Relaxed structures from a DFT study of Sn on Ga's site near the interface of amorphous Al2O3 on amorphous InGaZnO4

They can include metastable forms and reference structures, such as a clean host or a free molecule. Learned potentials proposed many of the starting structures, and made any amorphous part.

A periodic cell (Al52Ga19In20O158SnZn20, net moment 1 μB), relaxed in r2SCAN:
270
Lattice="11 0 0 0 11 0 0 0 25.6374" pbc="T T T"
O 7.625 9.514 0.202
Ga 8.316 3.707 0.285
O 0.278 10.063 0.258
In 2.611 3.947 0.523
Zn 6.966 0.276 0.628
Zn 3.607 0.359 0.578
O 5.724 7.226 0.662
O 5.849 3.252 1.095
O 9.04 5.25 1.081
Ga 5.723 5.349 1.078
In 3.571 7.532 1.085
O 1.359 7.748 1.095
In 9.422 9.094 1.127
In -0.001 6.106 1.203
O 3.861 5.407 1.267
O 9.039 2.568 1.594
O 3.288 9.736 1.583
O 3.309 2.089 1.706
Zn 10.916 2.792 1.657
Zn 1.419 9.666 1.879
O 5.628 0.123 2.106
O 1.019 4.327 2.13
O 0.724 1.075 2.304
Sn 5.354 2.026 2.513
O 9.64 7.477 2.527
O 8.888 10.591 2.554
O 6.409 5.516 2.863
Zn 8.459 5.732 2.954
O 4.329 7.651 3.096
Ga 10.415 0.251 3.34
Ga 2.288 1.706 3.259
Zn 8.696 2.765 3.51
O 0.407 9.623 3.55
In 4.285 9.797 3.487
O 1.058 6.611 3.574
O 7.006 1.892 3.692
Ga 1.363 4.78 3.954
Ga 10.739 7.856 3.983
O 4.469 2.732 4.093
Zn 5.027 4.697 4.089
O 2.909 0.257 4.168
O 9.288 4.423 4.236
Zn 2.878 7.053 4.273
In 6.104 7.32 4.322
In 7.516 10.89 4.321
O 1.574 2.925 4.397
O 6.1 9.399 4.396
O 3.192 5.151 4.569
O 9.923 1.425 4.655
O 7.994 6.864 5.033
Zn 1.633 10.038 5.093
O 3.022 8.736 5.159
Ga 5.674 2.362 5.574
O 6.237 4.146 5.56
Zn 0.013 2.926 5.67
O 8.859 10.039 5.685
O 10.729 8.018 5.769
O 0.82 4.847 5.854
O 6.69 0.924 6.05
In 8.297 4.94 5.993
O 5.106 6.76 6.117
In 2.764 3.923 6.332
O 4.113 2.227 6.647
In 8.751 8.178 6.703
In 9.823 0.495 6.809
Zn 0.338 6.45 6.781
O 0.898 10.679 6.771
In 3.942 8.218 6.987
Zn 2.703 0.847 7.119
O 9.685 2.623 7.135
O 1.444 2.472 7.182
Zn 5.642 5.335 7.399
O 9.45 6.205 7.41
O 4.189 10.327 7.36
O 1.806 7.589 7.628
O 7.413 4.432 7.843
O 7.011 8.769 7.804
In 6.383 10.803 7.769
Ga 0.848 9.188 7.9
O 3.96 4.462 7.993
O 8.413 0.382 8.412
O 10.132 8.875 8.499
In 8.031 2.558 8.573
Ga 4.346 2.68 8.556
O 6.021 1.867 8.667
In 0.222 3.06 8.801
Zn 8.533 5.518 9.05
O 3.293 1.121 9.125
O 4.201 8.272 9.111
O 5.904 6.075 9.291
Ga 3.859 10.166 9.264
O 10.899 1.066 9.427
O 1.938 9.701 9.371
Zn 2.239 7.546 9.605
O 9.436 3.839 9.692
In 6.315 8.116 9.665
O 5.65 10.385 9.929
Zn 1.599 0.5 10.035
O 1.656 3.903 10.032
Ga 9.972 7.923 10.105
O 8.3 7.076 10.239
Ga 4.672 5.256 10.348
In 9.328 0.17 10.416
O 4.497 3.39 10.395
O 0.461 6.927 10.418
Zn 5.984 1.357 10.574
O 7.917 1.707 10.694
O 3.172 6.354 10.798
Ga 2.837 2.998 11.2
O 9.739 9.354 11.309
O 2.123 1.381 11.641
In 1.19 5.329 11.623
In 9.144 3.03 11.718
O 3.412 9.331 11.789
O 5.406 5.892 12.033
Zn 7.484 6.349 11.976
Ga 4.22 7.481 11.972
O 5.918 8.426 11.999
O 5.158 1.216 12.279
O 10.965 3.65 12.31
Zn 5.067 10.3 12.274
O 10.053 1.005 12.531
O 8.102 4.64 12.471
O 2.791 4.179 12.59
Ga 0.864 1.263 12.94
Ga 9.805 8.927 13.114
O 8.316 7.753 13.273
Ga 2.296 9.125 13.266
Zn 4.338 4.854 13.425
O 0.554 8.284 13.409
O 3.238 7.363 13.501
Ga 5.941 2.018 13.684
O 0.566 5.621 13.658
O 7.802 2.205 13.771
Ga 6.698 8.451 13.793
O 1.502 10.76 13.822
O 5.861 3.82 14.043
Al 0.047 4.002 14.097
Al 7.722 4.084 14.094
O 6.291 10.212 14.052
O 0.79 2.388 14.359
Al 0.656 7.007 14.645
O 9.52 9.973 14.597
In 9.33 1.09 14.748
O 9.41 3.837 14.871
O 7.441 5.598 15.071
O 3.11 9.268 15.074
O 5.721 7.624 15.233
O 4.112 5.71 15.328
Al 3.635 7.536 15.304
O 5.333 1.457 15.381
Al 1.922 10.476 15.547
O 10.224 7.276 15.623
Al 6.207 10.943 15.655
O 3.052 3.398 15.775
Al 5.801 5.727 15.839
O 1.974 6.799 15.753
O 0.673 4.266 16.027
Al 8.662 6.517 16.016
Al 1.383 2.518 16.066
Al 2.455 5.059 16.051
Al 9.835 9.012 16.095
O 7.847 0.341 16.207
O 2.228 1 16.282
O 8.179 8.261 16.335
O 0.494 9.699 16.332
Al 4.594 2.787 16.37
O 10.503 1.893 16.526
Al 9.78 3.595 16.679
O 5.718 4.135 16.786
O 5.544 9.771 16.783
Al 6.513 8.234 16.924
O 8.051 2.863 17.245
O 8.926 5.193 17.201
O 3.955 7.692 17.274
O 6.623 6.411 17.392
Al 7.259 4.388 17.622
Al 7.895 1.196 17.748
O 2.752 10.205 17.728
O 2.518 5.223 17.829
Al 4.197 9.336 17.822
O 4.277 1.967 17.89
O 1.537 2.604 18.037
Al 1.014 9.621 18.033
Al 2.635 1.076 18.111
Al 2.718 6.898 18.295
O 10.32 3.552 18.497
O 1.372 7.99 18.542
O 10.167 9.119 18.457
O 6.477 0.574 18.609
Al 10.873 1.813 18.597
Al 1.149 4.331 18.62
O 9.303 0.853 18.749
O 6.759 8.539 18.701
O 0.854 0.228 18.804
O 0.122 5.787 18.859
Al 7.214 6.83 19.147
Al 9.462 5.09 19.206
Al 10.704 7.475 19.247
O 7.477 4.791 19.337
O 8.951 6.881 19.346
Al 5.109 1.564 19.421
O 4.566 9.378 19.613
Al 9.479 10.318 19.587
Al 6.39 10.016 19.751
O 3.336 0.933 19.866
O 3.444 6.779 19.916
O 1.865 4.28 20.325
O 5.949 6.441 20.344
O 0.446 1.933 20.43
O 5.964 2.865 20.394
O 8.005 10.188 20.471
Al 0.985 0.226 20.682
Al 4.837 7.802 20.724
O 5.588 0.409 20.839
Al 6.154 4.678 20.768
O 2.089 9.791 20.843
O 9.796 4.742 20.938
Al 3.773 10.512 20.888
Al 2.941 5.513 21.029
O 0.13 7.511 20.98
O 10.467 10.362 21.007
Al 1.291 3.031 21.447
O 6.181 8.835 21.456
O 4.372 4.625 21.608
Al 6.581 1.73 21.737
Al 0.059 5.817 21.815
Al 1.69 8.188 21.758
O 3.614 8.229 22.007
Al 7.602 9.632 22.093
O 8.244 2.378 22.161
O 1.824 6.293 22.154
O 7.196 4.895 22.28
O 2.712 2.469 22.428
Al 8.874 4.215 22.371
O 1.004 0.469 22.538
O 0.448 3.961 22.652
O 3.914 10.93 22.692
Al 10.579 10.183 22.767
Al 4.13 3.419 22.88
O 9.062 9.052 22.919
O 7.045 0.15 22.978
O 5.617 2.467 23.065
O 9.797 5.963 23.096
Al 2.533 0.866 23.212
O 0.77 8.877 23.263
O 5.034 6.442 23.619
Al 4.158 7.914 23.636
Al 6.597 5.781 23.706
Al 5.392 10.83 23.678
Al 8.616 1.667 23.757
Al 9.284 7.479 23.777
O 9.943 0.488 24.013
O 9.294 3.509 24.15
O 7.589 7.188 24.201
O 5.385 9.142 24.235
Al 0.074 3.87 24.339
O 4.033 3.477 24.651
O 2.832 8.081 24.755
O 2.208 0.579 24.882
Al 5.715 2.677 24.944
Al 1.043 8.429 25.011
Al 0.442 0.694 25.103
O 5.189 0.844 25.124
O 7.491 1.948 25.124
O 6.722 4.619 25.075
O 0.988 5.06 25.228
O 10.273 7.739 25.229
Al 6.584 8.257 25.212
O 0.459 2.452 25.363

A periodic cell (Al52Ga19In20O158SnZn20, charge +1), relaxed in r2SCAN:
270
Lattice="11 0 0 0 11 0 0 0 25.6374" pbc="T T T"
O 7.629 9.471 0.198
Ga 8.317 3.741 0.306
O 0.307 9.926 0.275
In 2.583 3.947 0.459
Zn 7.006 0.237 0.584
Zn 3.608 0.349 0.604
O 5.742 7.211 0.683
O 5.931 3.273 1.098
Ga 5.737 5.341 1.067
O 9.004 5.29 1.117
In 10.969 6.126 1.145
In 3.59 7.482 1.084
O 1.401 7.69 1.123
In 9.436 9.069 1.085
O 3.876 5.354 1.283
O 9.072 2.621 1.607
O 3.341 9.713 1.611
O 3.395 2.073 1.732
Zn 10.952 2.906 1.683
O 0.479 0.993 1.805
Zn 1.466 9.577 1.876
O 1.02 4.439 2.119
O 5.76 0.09 2.194
Sn 5.483 2.008 2.469
O 9.665 7.495 2.536
O 8.836 10.557 2.523
O 6.407 5.503 2.879
Zn 8.472 5.753 2.982
Ga 10.41 0.29 3.138
O 4.337 7.614 3.114
Ga 2.723 1.916 3.478
Zn 8.753 2.773 3.514
O 0.411 9.682 3.515
In 4.29 9.773 3.507
O 7.043 1.946 3.737
O 1.088 6.661 3.678
O 4.471 2.659 4.049
Ga 1.345 4.816 3.951
Ga 10.757 7.912 3.973
Zn 5.02 4.701 4.075
O 2.903 0.259 4.156
O 1.467 2.918 4.253
O 9.318 4.434 4.259
Zn 2.908 7.04 4.31
In 6.105 7.305 4.311
In 7.498 10.874 4.26
O 6.088 9.375 4.444
O 9.991 1.396 4.542
O 3.191 5.096 4.583
O 7.986 6.848 5.02
O 3.011 8.764 5.144
Zn 1.609 10.07 5.065
O 6.21 4.137 5.544
Ga 5.679 2.359 5.604
Zn 0.03 2.895 5.639
O 8.809 10.044 5.673
O 10.708 8.06 5.763
O 0.825 4.842 5.859
O 6.652 0.887 6.013
In 8.297 4.931 5.99
O 5.072 6.746 6.099
In 2.751 4.017 6.428
O 4.092 2.279 6.63
Zn 0.323 6.474 6.743
In 8.741 8.182 6.694
In 9.819 0.476 6.76
O 0.892 10.688 6.753
In 3.948 8.244 6.964
Zn 2.707 0.861 7.124
O 1.448 2.485 7.143
O 9.68 2.593 7.074
O 4.181 10.345 7.335
Zn 5.653 5.363 7.414
O 9.444 6.203 7.386
O 1.81 7.592 7.593
In 6.403 10.782 7.747
O 7.414 4.42 7.824
O 7.003 8.739 7.791
Ga 0.85 9.192 7.879
O 3.983 4.484 8.038
O 8.428 0.374 8.381
O 10.136 8.865 8.47
O 6.03 1.862 8.64
In 8.042 2.541 8.558
Ga 4.362 2.68 8.572
In 0.23 3.035 8.79
Zn 8.536 5.508 9.042
O 3.298 1.123 9.109
O 4.205 8.273 9.079
Ga 3.87 10.166 9.243
O 5.917 6.076 9.293
O 1.947 9.698 9.344
O 10.927 1.033 9.363
Zn 2.248 7.54 9.58
O 9.447 3.819 9.657
In 6.315 8.119 9.677
O 5.675 10.376 9.863
Zn 1.612 0.483 10.046
O 1.668 3.887 10.005
Ga 9.979 7.913 10.08
O 8.308 7.068 10.217
In 9.364 0.177 10.405
O 4.506 3.384 10.396
Ga 4.68 5.253 10.355
O 0.467 6.909 10.373
Zn 6.008 1.31 10.561
O 7.931 1.698 10.656
O 3.18 6.361 10.781
Ga 2.841 2.993 11.201
O 9.749 9.346 11.271
O 2.134 1.372 11.637
In 1.187 5.323 11.608
In 9.148 3.009 11.722
O 3.402 9.341 11.789
O 5.412 5.899 12.029
Zn 7.493 6.347 11.977
Ga 4.219 7.483 11.97
O 5.91 8.442 11.976
O 5.176 1.206 12.263
O 10.975 3.638 12.288
O 8.117 4.636 12.447
Zn 5.022 10.303 12.357
O 10.073 0.99 12.452
O 2.798 4.19 12.571
Ga 0.869 1.237 12.937
Ga 9.805 8.93 13.081
O 8.307 7.772 13.234
Ga 2.287 9.116 13.277
Zn 4.341 4.854 13.435
O 0.545 8.274 13.39
O 3.24 7.36 13.494
O 0.542 5.615 13.626
Ga 5.952 2.013 13.678
O 7.819 2.192 13.731
Ga 6.693 8.449 13.791
O 1.496 10.746 13.838
O 5.878 3.816 14.01
Al 0.049 3.992 14.088
Al 7.729 4.089 14.077
O 6.264 10.207 14.06
O 0.777 2.368 14.346
O 9.516 9.992 14.549
Al 0.64 6.99 14.629
In 9.326 1.107 14.774
O 9.407 3.81 14.857
O 7.447 5.606 15.048
O 3.097 9.255 15.074
O 5.723 7.626 15.227
O 4.119 5.706 15.322
Al 3.629 7.527 15.308
O 5.34 1.462 15.375
O 10.201 7.274 15.593
Al 1.918 10.461 15.58
O 1.966 6.782 15.726
Al 6.197 10.941 15.67
O 3.057 3.391 15.769
Al 5.811 5.731 15.837
O 0.674 4.256 15.991
Al 2.452 5.05 16.049
Al 8.643 6.52 16.036
Al 9.824 9.017 16.032
Al 1.384 2.508 16.061
O 7.845 0.329 16.213
O 2.235 0.997 16.285
O 8.178 8.283 16.327
Al 4.593 2.779 16.385
O 0.462 9.698 16.35
O 10.505 1.883 16.517
Al 9.784 3.584 16.675
O 5.728 4.133 16.772
O 5.531 9.769 16.793
Al 6.515 8.244 16.934
O 8.056 2.838 17.241
O 8.928 5.175 17.188
O 3.952 7.681 17.274
O 6.65 6.418 17.373
Al 7.266 4.36 17.619
O 2.735 10.19 17.715
Al 7.9 1.174 17.768
O 2.513 5.215 17.824
Al 4.186 9.326 17.841
O 4.289 1.96 17.906
O 1.538 2.601 18.033
Al 2.635 1.068 18.126
Al 0.991 9.611 18.061
Al 2.724 6.885 18.31
O 10.325 3.545 18.488
O 1.377 7.973 18.542
O 6.481 0.556 18.632
Al 10.878 1.808 18.619
Al 1.162 4.319 18.644
O 10.193 9.124 18.552
O 6.755 8.529 18.711
O 0.864 0.229 18.822
O 9.311 0.845 18.769
O 0.135 5.774 18.887
Al 7.215 6.818 19.149
Al 9.468 5.08 19.201
O 7.475 4.775 19.328
O 8.954 6.864 19.326
Al 10.707 7.47 19.265
Al 5.118 1.546 19.45
O 4.559 9.368 19.63
Al 9.488 10.327 19.652
Al 6.386 10 19.779
O 3.339 0.927 19.879
O 3.46 6.76 19.924
O 1.892 4.257 20.338
O 0.45 1.941 20.433
O 6.004 2.83 20.432
O 5.958 6.42 20.351
O 7.997 10.193 20.503
Al 0.978 0.226 20.708
Al 4.846 7.79 20.731
Al 6.172 4.651 20.771
O 5.574 0.385 20.869
O 9.79 4.737 20.93
O 2.079 9.785 20.854
Al 3.763 10.511 20.926
Al 2.958 5.499 21.044
O 0.119 7.509 20.999
O 10.45 10.397 21.088
Al 1.304 3.015 21.466
O 6.199 8.805 21.471
O 4.391 4.606 21.627
Al 6.624 1.685 21.787
Al 0.064 5.812 21.8
Al 1.678 8.194 21.768
O 3.618 8.234 22.012
O 1.829 6.29 22.149
Al 7.61 9.628 22.125
O 8.294 2.362 22.242
O 7.214 4.873 22.283
Al 8.904 4.216 22.379
O 1.011 0.498 22.533
O 2.702 2.477 22.494
O 0.429 3.971 22.634
O 3.877 10.947 22.749
Al 4.151 3.394 22.891
Al 10.63 10.261 22.872
O 7.01 0.122 22.991
O 9.079 9.101 22.991
O 5.634 2.44 23.09
O 9.797 5.956 23.086
Al 2.484 0.875 23.302
O 0.786 8.879 23.283
O 5.047 6.45 23.645
Al 4.159 7.916 23.637
Al 6.609 5.779 23.686
Al 5.372 10.831 23.701
Al 9.299 7.484 23.759
Al 8.745 1.736 23.854
O 10.039 0.555 24.215
O 9.349 3.537 24.221
O 7.6 7.182 24.183
Al 0.129 3.934 24.332
O 5.373 9.14 24.26
O 4.072 3.468 24.67
O 2.85 8.061 24.777
Al 5.753 2.67 24.941
O 2.177 0.554 24.975
Al 1.062 8.399 25.015
O 7.523 1.95 25.149
O 6.74 4.627 25.067
O 5.221 0.831 25.185
O 1.019 5.174 25.178
O 10.283 7.677 25.232
Al 6.579 8.229 25.195
O 0.658 2.603 25.392
Al 0.478 0.753 25.542

A periodic cell (Al52Ga19In20O158SnZn20, charge +1), relaxed in HSE06:
270
Lattice="11 0 0 0 11 0 0 0 25.6374" pbc="T T T"
O 0.298 10.075 0.144
Ga 8.374 3.69 0.223
O 7.614 9.488 0.229
In 2.634 3.939 0.53
Zn 6.927 0.249 0.601
Zn 3.656 0.352 0.605
O 5.695 7.226 0.662
O 5.823 3.253 1.107
O 9.052 5.244 1.06
Ga 5.708 5.353 1.075
In 3.544 7.537 1.078
O 1.336 7.74 1.08
In 9.437 9.091 1.096
In 0.009 6.072 1.177
O 3.848 5.417 1.26
Zn 10.982 2.664 1.524
O 9.089 2.585 1.565
O 3.276 9.714 1.595
O 3.323 2.099 1.742
Zn 1.396 9.799 1.792
O 5.56 0.13 2.066
O 1.021 4.257 2.117
O 0.766 1.019 2.345
Sn 5.375 2.019 2.513
O 9.648 7.469 2.5
O 8.926 10.543 2.568
O 6.396 5.533 2.865
Zn 8.456 5.711 2.906
O 4.332 7.644 3.09
Ga 2.311 1.685 3.278
Ga 10.43 0.223 3.357
Zn 8.724 2.752 3.462
O 1.072 6.563 3.542
O 0.436 9.602 3.519
In 4.271 9.779 3.474
O 7.054 1.823 3.624
Ga 1.388 4.737 3.924
Ga 10.776 7.838 3.919
O 4.521 2.7 4.103
Zn 5.044 4.675 4.095
O 2.932 0.236 4.186
O 9.222 4.421 4.236
Zn 2.884 7.02 4.245
In 6.089 7.332 4.311
O 6.109 9.404 4.327
In 7.53 10.874 4.318
O 1.607 2.901 4.42
O 3.205 5.119 4.563
O 9.947 1.407 4.659
O 7.949 6.885 5.051
O 3.017 8.699 5.148
Zn 1.636 10.004 5.076
Ga 5.663 2.349 5.608
O 6.239 4.123 5.566
Zn 0.028 2.917 5.685
O 10.711 7.996 5.702
O 8.851 10.048 5.7
O 0.832 4.836 5.828
O 6.689 0.912 6.034
In 8.259 4.97 5.971
O 5.108 6.773 6.11
In 2.76 3.906 6.322
O 4.112 2.218 6.658
Zn 0.338 6.454 6.731
In 8.765 8.172 6.676
In 9.827 0.485 6.808
O 0.892 10.663 6.753
In 3.928 8.213 6.968
Zn 2.71 0.848 7.123
O 1.453 2.475 7.201
O 9.715 2.58 7.156
O 4.205 10.316 7.318
Zn 5.632 5.341 7.413
O 9.449 6.208 7.371
O 1.801 7.599 7.614
O 7.432 4.436 7.827
O 7.053 8.771 7.801
In 6.426 10.797 7.757
Ga 0.864 9.2 7.91
O 3.957 4.447 7.953
O 8.442 0.395 8.418
O 10.152 8.858 8.476
In 8.047 2.564 8.569
Ga 4.361 2.686 8.562
O 6.044 1.882 8.665
In 0.234 3.022 8.824
Zn 8.569 5.515 9.025
O 3.323 1.105 9.12
O 4.214 8.277 9.073
Ga 3.893 10.168 9.206
O 5.891 6.079 9.3
O 10.95 1.038 9.45
O 1.972 9.702 9.356
Zn 2.242 7.548 9.596
In 6.311 8.113 9.636
O 9.447 3.822 9.68
O 5.688 10.367 9.851
O 1.629 3.913 10.043
Zn 1.654 0.481 10.079
Ga 9.971 7.933 10.091
O 8.306 7.076 10.216
In 9.368 0.202 10.437
O 4.47 3.42 10.377
Ga 4.676 5.278 10.39
O 0.456 6.938 10.426
Zn 6.03 1.294 10.559
O 7.952 1.708 10.691
O 3.184 6.393 10.805
Ga 2.825 3.028 11.203
O 9.736 9.368 11.289
In 1.179 5.346 11.633
O 2.13 1.411 11.667
In 9.138 3.05 11.729
O 3.393 9.354 11.841
O 5.405 5.919 12.05
Zn 7.491 6.36 11.974
Ga 4.212 7.509 11.995
O 5.898 8.453 11.996
O 5.211 1.218 12.268
O 10.937 3.7 12.315
Zn 5.016 10.319 12.374
O 10.074 1.032 12.534
O 8.088 4.644 12.473
O 2.802 4.226 12.566
Ga 0.879 1.267 12.974
Ga 9.794 8.931 13.093
O 8.296 7.784 13.246
Ga 2.278 9.127 13.31
Zn 4.337 4.877 13.448
O 0.536 8.289 13.425
O 3.239 7.378 13.527
Ga 5.956 2.035 13.687
O 0.593 5.626 13.676
O 7.814 2.222 13.775
Ga 6.681 8.461 13.793
O 1.489 10.764 13.863
O 5.864 3.831 14.049
Al 0.037 4.02 14.102
Al 7.724 4.103 14.105
O 6.263 10.215 14.08
O 0.812 2.43 14.356
O 9.504 9.995 14.559
Al 0.645 7.008 14.662
In 9.316 1.107 14.761
O 9.409 3.859 14.881
O 7.441 5.614 15.081
O 3.077 9.266 15.107
O 5.723 7.637 15.243
O 4.111 5.722 15.349
Al 3.622 7.54 15.327
O 5.335 1.476 15.375
O 10.193 7.281 15.607
Al 1.898 10.475 15.598
Al 6.197 10.961 15.676
O 3.045 3.411 15.788
O 1.962 6.802 15.771
Al 5.804 5.742 15.852
Al 9.813 9.02 16.029
Al 1.369 2.532 16.075
O 0.663 4.272 16.063
Al 2.446 5.067 16.068
Al 8.638 6.528 16.058
O 7.843 0.355 16.212
O 2.205 1.013 16.298
O 8.176 8.289 16.349
Al 4.595 2.806 16.367
O 0.442 9.712 16.363
O 10.488 1.899 16.506
Al 9.785 3.603 16.69
O 5.724 4.15 16.794
O 5.529 9.788 16.797
Al 6.503 8.254 16.933
O 8.928 5.194 17.219
O 8.057 2.87 17.261
O 3.949 7.704 17.281
O 6.645 6.432 17.387
Al 7.264 4.39 17.632
O 2.713 10.209 17.719
Al 7.911 1.204 17.756
O 2.51 5.234 17.839
Al 4.17 9.352 17.82
O 4.275 1.968 17.872
Al 2.632 1.086 18.116
O 1.524 2.6 18.063
Al 0.971 9.626 18.067
Al 2.709 6.909 18.298
O 10.323 3.55 18.518
O 6.486 0.587 18.611
Al 10.882 1.82 18.641
Al 1.141 4.342 18.621
O 1.372 8 18.566
O 10.186 9.126 18.553
O 6.74 8.544 18.709
O 9.312 0.865 18.773
O 0.845 0.229 18.865
O 0.116 5.789 18.889
Al 9.456 5.094 19.23
Al 7.214 6.839 19.151
O 7.463 4.81 19.343
Al 10.699 7.479 19.277
Al 5.108 1.574 19.397
O 8.948 6.881 19.357
O 4.548 9.405 19.611
Al 9.49 10.339 19.627
Al 6.388 10.031 19.747
O 3.367 0.938 19.847
O 3.452 6.79 19.909
O 1.886 4.288 20.313
O 5.93 2.905 20.362
O 5.951 6.467 20.355
O 0.47 1.927 20.508
O 8.003 10.179 20.476
Al 4.823 7.819 20.714
Al 0.961 0.235 20.751
O 5.614 0.444 20.843
Al 6.141 4.709 20.77
O 2.085 9.858 20.942
Al 3.784 10.536 20.887
O 9.779 4.726 20.958
Al 2.944 5.532 21.025
O 0.129 7.518 20.998
O 10.45 10.403 21.073
Al 1.328 3.068 21.452
O 6.143 8.875 21.452
O 4.364 4.639 21.621
Al 6.544 1.805 21.685
Al 0.056 5.81 21.824
Al 1.683 8.179 21.781
O 3.602 8.224 22.005
O 1.825 6.299 22.145
Al 7.584 9.614 22.082
O 8.202 2.367 22.156
O 7.176 4.891 22.287
O 2.727 2.446 22.417
Al 8.852 4.201 22.392
O 0.495 4.003 22.642
O 3.949 10.932 22.679
O 0.961 0.457 22.781
Al 10.496 10.085 22.794
Al 4.128 3.427 22.883
O 9.013 8.974 22.893
O 7.09 0.136 23.02
O 5.608 2.468 23.058
O 9.8 5.96 23.095
Al 2.595 0.866 23.24
O 0.734 8.829 23.262
O 5.029 6.452 23.631
Al 4.154 7.92 23.634
Al 8.448 1.469 23.683
Al 6.578 5.766 23.719
Al 5.41 10.829 23.672
Al 9.262 7.438 23.792
O 9.815 0.381 23.963
O 9.29 3.563 24.129
O 7.577 7.155 24.232
O 5.394 9.143 24.229
Al 0.067 3.842 24.306
O 4.034 3.473 24.651
Al 0.488 0.647 24.779
O 2.828 8.09 24.753
O 2.3 0.603 24.91
Al 5.726 2.695 24.949
Al 1.032 8.427 25.011
O 5.22 0.844 25.11
O 7.489 1.951 25.118
O 6.702 4.602 25.085
O 0.433 2.367 25.234
O 0.99 4.989 25.246
O 10.25 7.738 25.234
Al 6.572 8.239 25.215
